At the transition-state theory on rev-vdW-DF2//r²SCAN+rVV10 level, the reaction Ru(tmm)(CO)3 → Ru(tmm)(CO)2* + CO* (Ru(tmm)(CO)3 = tricarbonyl(trimethylenemethane)ruthenium) at a full inhibitor layer of 1-hexyne (bound by BuCCH → C6H9* + ½ H2; 5.6 per nm²), less one molecule per cell, on clean (100)-oriented TiN surface (1.78 nm² cell, gas at 10 Pa) (remark: not checked against measurements; a higher saddle may lie on the way; no saddle was found; the products lie above the transition state; with estimated vibrations) shows a log10 of the forward rate per site in s⁻¹, ignoring the reverse reaction (250 °C) of -2.8. According to transition-state theory on rev-vdW-DF2//r²SCAN+rVV10, the reaction HfI4 → HfI3* + I* on clean Mo(110) (1.12 nm² cell, gas at 10 Pa) (remark: this method missed its lab check on sticking probabilities; no saddle was found; the path is probably at a poor site) has a log10 of the forward rate per site in s⁻¹, ignoring the reverse reaction (250 °C) of 3.9. According to transition-state theory on rev-vdW-DF2//r²SCAN+rVV10, the reaction MoO2Cl2 → MoO2Cl* + Cl* at a full inhibitor layer of ethanol (bound by EtOH → C2H5O* + ½ H2; 5.4 per nm²), less one molecule per cell, on bare Co(0001) (1.47 nm² cell, gas at 10 Pa) (remark: not checked against measurements; a higher saddle may lie on the way; the reference layer relaxed to a lower form; with estimated vibrations) has a log10 of the forward rate per site in s⁻¹, ignoring the reverse reaction (400 °C) of 4.2.